{"formula": "MoReS4", "case": "sheet, -0.75% biaxial strain in its plane", "xc": "MACE-MPA-0 (machine-learned potential)", "strain energy [meV atom⁻¹]": 2.168, "mean in-plane 2D stress (positive = tensile) [N/m]": -1.555}
{"formula": "tetragonal zirconium(IV) oxide", "sg": "P4_2/nmc", "case": "under biaxial strain of -1.6% in the (001) plane", "xc": "LAK", "strain energy [meV atom⁻¹]": 11.07, "mean in-plane stress (negative in compression) [GPa]": -9.250}
{"formula": "2H-elemental silicon", "case": "under biaxial strain of +2.4% in the (0001) plane", "xc": "DFT-PBEsol", "strain energy [meV atom⁻¹]": 15.41, "mean in-plane stress (negative in compression) [GPa]": 5.002}
{"formula": "tetragonal InScN2", "sg": "P4/mmm", "case": "under uniaxial strain of +1% in the [001] direction", "xc": "DFT-PBEsol", "strain energy [meV atom⁻¹]": 0.890, "tension-positive uniaxial stress [GPa]": 2.273}
{"formula": "tetragonal Sn2CuAgNi4", "sg": "P4/mmm", "case": "strained +2.25% in shear between [100] and [001]", "xc": "PET-OMAD-S (machine-learned potential)", "strain energy [meV atom⁻¹]": 1.982, "shear stress τ [GPa]": 2.096}
{"formula": "cubic AlPtMo6", "sg": "Pm-3", "case": "under biaxial strain of -0.8% in the (110) plane", "xc": "DFT-PBEsol", "strain energy [meV atom⁻¹]": 3.029, "mean in-plane stress (negative in compression) [GPa]": -3.816}
{"formula": "SnSiGe2", "sg": "P3m1", "case": "+0.8% biaxial strain in the (0001) plane", "xc": "DFT-PBE", "strain energy [meV atom⁻¹]": 1.241, "mean in-plane stress (negative in compression) [GPa]": 0.980}
{"formula": "orthorhombic MoW3O12", "sg": "Pmm2", "case": "under biaxial strain of +0.8% in the (001) plane", "xc": "DFT-r2SCAN", "strain energy [meV atom⁻¹]": 2.464, "mean in-plane stress (negative in compression) [GPa]": 3.542}
{"formula": "orthorhombic tridymite (silicon(IV) oxide)", "sg": "C222_1", "case": "(001) in-plane biaxial strain of +1.5%, no out-of-plane cell relaxation", "xc": "MACE-MPA-0 (machine-learned potential)", "strain energy [meV atom⁻¹]": 1.455, "mean in-plane stress (negative in compression) [GPa]": 0.983}
{"formula": "21R-carborundum", "sg": "R3m", "case": "under uniaxial strain of +0.5% in the [0001] direction", "xc": "DFT-PBEsol", "strain energy [meV atom⁻¹]": 0.418, "tension-positive uniaxial stress [GPa]": 2.652}
{"formula": "monoclinic In3AlSc2Y2N8", "sg": "P2", "case": "+1.5% [001] uniaxial strain, lateral dimensions fixed", "xc": "CHGNet 0.3.0 (machine-learned potential)", "strain energy [meV atom⁻¹]": 1.843, "tension-positive uniaxial stress [GPa]": 3.069}
{"formula": "tetragonal hafnium zirconate", "sg": "P-4m2", "case": "under uniaxial strain of +1.6% in the [110] direction", "xc": "DFT-PBEsol", "strain energy [meV atom⁻¹]": 3.686, "tension-positive uniaxial stress [GPa]": 7.009}
{"formula": "orthorhombic AlCuNb2", "sg": "Pmmm", "case": "under biaxial strain of +2% in the (001) plane", "xc": "DFT-r2SCAN", "remark": "doubtful", "strain energy [meV atom⁻¹]": 10.05}
{"formula": "tetragonal ZrHfGe2O8", "sg": "I-4m2", "case": "under biaxial strain of -4.5% in the (001) plane", "xc": "DFT-PBEsol", "strain energy [meV atom⁻¹]": 60.67, "mean in-plane stress (negative in compression) [GPa]": -19.40}
{"formula": "orthorhombic ZnHgCdTe3", "sg": "Imm2", "case": "(001) in-plane biaxial strain of +3%, no out-of-plane cell relaxation", "xc": "DFT-r2SCAN", "remark": "doubtful", "strain energy [meV atom⁻¹]": 15.30}
{"formula": "trigonal Zn6S5Se", "sg": "P3m1", "case": "(0001) in-plane biaxial strain of -3%, no out-of-plane cell relaxation", "xc": "Stillinger-Weber (force field)", "strain energy [meV atom⁻¹]": 25.75, "mean in-plane stress (negative in compression) [GPa]": -8.206}